First-principles data

At the r2SCAN meta-GGA level, the 12 O atoms (those within 4 Å of the defect) at an O vacancy (charge 0; the missing O was bonded to 2 Ga and 1 Zn; nearest metals Zn at 1.5 Å, Ga at 1.8 Å, Ga at 2.1 Å, Zn at 3.1 Å and Zn at 3.3 Å) in amorphous indium gallium zinc oxide with an atomic ratio of In:Ga:Zn = 1:1:2 (remark: not checked against measurements; a learned potential made the glass; includes a lasting rearrangement of the glass) shows a mean initial-state O 1s binding-energy shift (relative to the same atoms without the defect) of -0.14 eV.